{"compound": "diffusion of the pair of substitutional Al and a vacancy on Hf sites in bulk monoclinic HfO2", "system": "charge -5", "method": "DD-PBE0", "remark": "the same calculation in r2SCAN missed its lab check; no finite-size charge correction", "activation barrier for migration [eV]": 3.25}
{"compound": "amorphous In-Ga-Zn oxide (In:Ga:Zn = 1:3:2)", "system": "O atom (bonded to 1 In and 2 Ga; 2.86 Å from the defect) at an O vacancy (charge +2; the missing O was bonded to 2 Ga and 1 Zn; nearest metals Ga at 1.9 Å, Zn at 2.1 Å, Ga at 2.6 Å, Ga at 3.2 Å and Zn at 3.3 Å)", "method": "LAK on r²SCAN geometries", "remark": "such values missed their lab check; a learned potential made the glass", "C_Q(¹⁷O) [MHz]": 4.63}
{"compound": "reaction Rh(C2H4)2(Cp)* → Rh(C2H4)(Cp)* + C2H4* on Rh(211) precovered with 7.9 NH per nm²", "system": "1.78 nm² cell", "method": "r²SCAN+rVV10//rev-vdW-DF2", "remark": "the same calculation in rev-vdW-DF2 missed its lab check on clean surfaces' barriers; the layer rearranges into a higher form than its reference, and a lower one may exist; the slab's lower magnetic state isn't used", "transition-state energy relative to the adsorbed reactant [eV]": 0.61}
{"compound": "ordered Hf₀.₅Zr₀.₅O₂", "space_group": "Pc, monoclinic", "system": "Sc_Hf-V_O associate, polar orthorhombic phase, Hf and Zr in alternate (001) planes, charge +2, spin 1/2, on the O site with 2 Hf and 1 Zr at a mean 2.11 Å, about C1 symmetry, nucleus: Zr with 7 O at 2.09 to 2.22 Å, 2.17 Å from the atom with the most spin", "method": "PBEsol on HSE06 geometries", "C_Q(⁹¹Zr) [MHz]": 11.5, "integrated spin magnetization in the atom's Voronoi volume [electrons]": -0.010}